Computed values

We ran r2SCAN on the Ti_Nb-O_i pair in Nb (niobium metal) in Im3̄m (108-site supercell) and found that its d(Ti–O) in the lowest-energy structure found is 1.95 Å. When the aqueous Ti–O cleavage intermediate of Ti(OH)₃-OTi(OH)₃ (cluster model for TiO₂) with F⁻ as the attacking species (2 further explicit waters, etchant at 1 mol/L, a path on which the metal first binds the new group; at this point: with the bond whole and a new group other than water on the metal) is calculated with B3LYP-D4/C-PCM, the d(Ti–O) for the bond to the leaving group is 1.776 Å, the Ti–F bond distance (new bond) is 1.852 Å and the angle between the newly bound group and the leaving group at the reaction center is 100 degrees. When the third intermediate in the aqueous cleavage of the Ti-O bond of TiF3-OSi(OH)3 (a cluster model of a silicate of Ti) by HF2⁻ (3 further explicit waters, etchant at 1 mol/L, a path on which the metal first binds the new group; at this point: with the bond whole and a new group other than water on the metal) is calculated with B3LYP-D4/C-PCM, the d(Ti–O) for the bond to the leaving group is 2.229 Å.